[r2SCAN meta-GGA] SrTiB2O6 (R-3, #148): r2SCAN electronic dielectric constant = 3.72
[r2SCAN meta-GGA] delafossite CuInO2 (R-3m): r2SCAN electronic dielectric constant = 4.99
[r2SCAN meta-GGA] GeSi2 (P42/ncm): r2SCAN electronic dielectric constant = 12.26
[r2SCAN meta-GGA] LiThAgAs2 (P3m1): r2SCAN electronic dielectric constant = 12.75
[r2SCAN meta-GGA] GaCsTe2 (C2/m, #12): r2SCAN electronic dielectric constant = 5.08
[r2SCAN meta-GGA] PbCs4Si3 (P-43n, #218): r2SCAN electronic dielectric constant = 5.76
[r2SCAN meta-GGA] Sn2TlCsS3 (C2, #5): r2SCAN electronic dielectric constant = 6.87
[r2SCAN meta-GGA] BiBaCs (Pnma, #62): r2SCAN electronic dielectric constant = 6.82
[r2SCAN meta-GGA] ZrGa2ZnN4 (P3m1, #156): r2SCAN electronic dielectric constant = 6.77
[r2SCAN meta-GGA] SrZnTaN3 (Cc): r2SCAN electronic dielectric constant = 5.57
[r2SCAN meta-GGA] KB3Se5 (P21212, #18): r2SCAN electronic dielectric constant = 4.31
[r2SCAN meta-GGA] tetragonal PbTiO3 (P4mm): r2SCAN electronic dielectric constant = 5.94; vs measured: electronic permittivity 6.25
[r2SCAN meta-GGA] CsPrS2 (R-3m): r2SCAN electronic dielectric constant = 4.65
[r2SCAN meta-GGA] 3R-ScCuO2: r2SCAN electronic dielectric constant = 5.51
[r2SCAN meta-GGA] AlGaMgO4 (Imma, #74): r2SCAN electronic dielectric constant = 3.25
[r2SCAN meta-GGA] Ti2Sc6O13 (Amm2, #38): r2SCAN electronic dielectric constant = 4.25
[r2SCAN meta-GGA] MgWO4 (Cmmm): r2SCAN electronic dielectric constant = 4.52
[r2SCAN meta-GGA] ordered In0.4Al0.6Sb (C2221, #20): r2SCAN electronic dielectric constant = 11.57
[r2SCAN meta-GGA] Tl2GeS4 (C2/m, #12): r2SCAN electronic dielectric constant = 6.37
[r2SCAN meta-GGA] WMgPb2O6 (Pnma, #62): r2SCAN electronic dielectric constant = 5.42
[r2SCAN meta-GGA] ordered Mg0.75Zn0.25S (P-43m, #215): r2SCAN electronic dielectric constant = 4.13
[r2SCAN meta-GGA] ZnGaF5 (P-1): r2SCAN electronic dielectric constant = 2.34
[r2SCAN meta-GGA] NaVO3 (R3c): r2SCAN electronic dielectric constant = 5.12
[r2SCAN meta-GGA] Be2CuBS4 (I-42m, #121): r2SCAN electronic dielectric constant = 6.21